1. OSG (SiCOH) with one methyl group per three Si atoms (modeled as Si30C10O55H30), one HF molecule, at one cell's bottleneck, centred 1.54 Å from the nearest atom of the undisturbed glass, closest contact H to O 2.21 Å: PBE0-D3(BJ) on r2SCAN+rVV10 geometries (remark: not checked against measurements; the glass is a bond-switching model) activation energy for permeation, from the gas phase to the top of the easiest path through the glass -0.02 eV, activation energy for diffusion, from the most stable site to the top of the easiest path through the glass 0.41 eV
2. low-k organosilicate glass (SiCOH) with a 1:1 CH3:Si ratio (Si22C22O33H66 supercell), one CH4 molecule, at one cell's bottleneck, centred 1.76 Å from the nearest atom of the undisturbed glass, closest contact H to H 2.08 Å: PBE0-D3(BJ) on r2SCAN+rVV10 geometries (remark: not checked against measurements; the glass is a bond-switching model; the gas only turns or shifts at the saddle; a lower path may be missing; the top is approximate, as no saddle converged) activation energy for permeation, from the gas phase to the top of the easiest path through the glass 0.55 eV, activation energy for diffusion, from the most stable site to the top of the easiest path through the glass 0.78 eV
3. amorphous SiOCN with 11 at.% H (Si40O40N18C10H14 model), one CH4 molecule: rev-vdW-DF2 on r2SCAN+rVV10 geometries (remark: not checked against measurements; the glass is a bond-switching model) median permeation barrier over 5 cells (highest point on the lowest-barrier path through the glass, relative to the free gas) 1.41 eV, overall diffusion barrier along the optimal minimum-energy path (MEP) through the glass, referenced to the lowest-energy site (5-cell median) 1.78 eV
4. organosilicate glass (SiCOH) with CH2 as a quarter of its bridges (modelled as Si32C16O48H32), one Ne atom, at one cell's bottleneck, in a ring of 7 Si and 7 O atoms, centred 2.46 Å from the nearest atom of the undisturbed glass, closest contact Ne to O 2.57 Å: rev-vdW-DF2 on r2SCAN+rVV10 geometries (remark: not checked against measurements; the glass is a bond-switching model) activation energy for permeation, from the gas phase to the top of the easiest path through the glass 0.21 eV, activation energy for diffusion, from the most stable site to the top of the easiest path through the glass 0.28 eV
5. H-free a-SiO_xC_y with 9 at.% C (cell composition Si42C10O64), one triplet O2 molecule, at one cell's bottleneck, in a ring of 7 Si and 7 O atoms, centred 2.36 Å from the nearest atom of the undisturbed glass, closest contact O to O 2.48 Å: PBE0-D3(BJ) on r2SCAN+rVV10 geometries (remark: not checked against measurements; the glass is a bond-switching model; the search can miss sites where the gas takes an electron or reacts) activation energy for permeation, from the gas phase to the top of the easiest path through the glass 0.67 eV, activation energy for diffusion, from the most stable site to the top of the easiest path through the glass 0.89 eV
6. amorphous TiSi2O6 network, one H2 molecule, at one cell's bottleneck, in a ring of 2 Ti, 4 Si and 6 O atoms, centred 1.94 Å from the nearest atom of the undisturbed glass, closest contact H to O 2.26 Å: rev-vdW-DF2 on r2SCAN+rVV10 geometries (remark: not checked against measurements; a learned potential made the glass) activation energy for permeation, from the gas phase to the top of the easiest path through the glass 0.40 eV
7. amorphous Si3N4, one Ne atom, at one cell's bottleneck, in a ring of 5 Si and 5 N atoms, centred 1.28 Å from the nearest atom of the undisturbed glass, closest contact Ne to Si 2.08 Å: PBE0-D3(BJ) on r2SCAN+rVV10 geometries (remark: not checked against measurements; a learned potential made the glass; bonds of the glass change) activation energy for permeation, from the gas phase to the top of the easiest path through the glass 4.51 eV, activation energy for diffusion, from the most stable site to the top of the easiest path through the glass 4.30 eV
8. hydrogenated amorphous silicon carbonitride (SiCN:H) with 39% H (modelled as Si36N22C28H54), one HCl molecule, at one cell's bottleneck, in a ring of 13 Si, 10 C and 3 N atoms, centred 1.73 Å from the nearest atom of the undisturbed glass, closest contact H to H 1.98 Å: r2SCAN+rVV10 (remark: not checked against measurements; the glass is a bond-switching model; for the intact gas, which may also react with the glass) activation energy for permeation, from the gas phase to the top of the easiest path through the glass 0.66 eV, activation energy for diffusion, from the most stable site to the top of the easiest path through the glass 1.28 eV, ZPE correction to the permeation barrier 0.06 eV
9. PSG with a 1:8 P:Si atomic ratio (modeled as Si32P4O74), one CO molecule, at one cell's bottleneck, in a ring of 9 Si, 1 P and 10 O atoms, centred 2.13 Å from the nearest atom of the undisturbed glass, closest contact C to O 2.47 Å: r2SCAN+rVV10 (remark: not checked against measurements; the glass is a bond-switching model) activation energy for permeation, from the gas phase to the top of the easiest path through the glass 0.67 eV, activation energy for diffusion, from the most stable site to the top of the easiest path through the glass 0.96 eV, ZPE correction to the permeation barrier 0.06 eV
10. amorphous Si4O5N2 network, one Ne atom, at one cell's bottleneck, in a ring of 6 Si, 3 N and 3 O atoms, centred 2.05 Å from the nearest atom of the undisturbed glass, closest contact Ne to O 2.38 Å: rev-vdW-DF2 on r2SCAN+rVV10 geometries (remark: not checked against measurements; a learned potential made the glass; the top is approximate, as no saddle converged) activation energy for permeation, from the gas phase to the top of the easiest path through the glass 0.70 eV, activation energy for diffusion, from the most stable site to the top of the easiest path through the glass 0.82 eV
11. porous carbon-doped oxide (SiCOH) with a methyl-to-silicon ratio of 2:3 (Si27C18O45H54 supercell), one He atom, at one cell's bottleneck, centred 2.95 Å from the nearest atom of the undisturbed glass, closest contact He to H 2.98 Å: r2SCAN on r2SCAN+rVV10 geometries (remark: not checked against measurements; the glass is a bond-switching model; the top is approximate, as no saddle converged) activation energy for permeation, from the gas phase to the top of the easiest path through the glass 0.00 eV, activation energy for diffusion, from the most stable site to the top of the easiest path through the glass 0.00 eV
12. SiO2 (amorphous, low density), one HCl molecule, at one cell's bottleneck, in a ring of 8 Si and 8 O atoms, centred 2.35 Å from the nearest atom of the undisturbed glass, closest contact H to O 1.83 Å: r2SCAN on r2SCAN+rVV10 geometries (remark: not checked against measurements; the glass is a bond-switching model; the top is approximate, as no saddle converged) activation energy for permeation, from the gas phase to the top of the easiest path through the glass 0.93 eV, activation energy for diffusion, from the most stable site to the top of the easiest path through the glass 1.16 eV
13. hydrogenated amorphous carbon (a-C:H) with 36% H (modelled as C96H54), one triplet O2 molecule, at one cell's bottleneck, in a ring of 26 C atoms, centred 1.43 Å from the nearest atom of the undisturbed glass, closest contact O to H 1.70 Å: PBE0-D3(BJ) on r2SCAN+rVV10 geometries (remark: not checked against measurements; the glass is a bond-switching model; the search can miss sites where the gas takes an electron or reacts) activation energy for permeation, from the gas phase to the top of the easiest path through the glass 1.87 eV
14. amorphous ZrO2 network, one Ar atom, at one cell's bottleneck, in a ring of 5 Zr and 5 O atoms, centred 1.39 Å from the nearest atom of the undisturbed glass, closest contact Ar to O 2.55 Å: rev-vdW-DF2 on r2SCAN+rVV10 geometries (remark: not checked against measurements; a learned potential made the glass; bonds of the glass change; a lower path may be missing) activation energy for permeation, from the gas phase to the top of the easiest path through the glass 5.46 eV, activation energy for diffusion, from the most stable site to the top of the easiest path through the glass 3.52 eV
15. hydrogenated amorphous silicon carbon nitride (SiCN:H) with 21 at.% H (model composition Si46N32C26H28), one CO2 molecule: PBE0-D3(BJ) on r2SCAN+rVV10 geometries (remark: not checked against measurements; the glass is a bond-switching model; for the intact gas, which may also react with the glass; may be too low, as a cell with no path isn't counted; in some cells the gas reacts beyond the saddle) median permeation barrier over 2 cells (highest point on the lowest-barrier path through the glass, relative to the free gas) 1.21 eV, overall diffusion barrier along the optimal minimum-energy path (MEP) through the glass, referenced to the lowest-energy site (2-cell median) 1.19 eV
16. a-SiN:H with 20 at.% H (Si44N62H26 model), one He atom, at one cell's bottleneck, in a ring of 10 Si and 10 N atoms, centred 1.69 Å from the nearest atom of the undisturbed glass, closest contact He to H 1.94 Å: rev-vdW-DF2 on r2SCAN+rVV10 geometries (remark: not checked against measurements; the glass is a bond-switching model) activation energy for permeation, from the gas phase to the top of the easiest path through the glass 0.39 eV, activation energy for diffusion, from the most stable site to the top of the easiest path through the glass 0.45 eV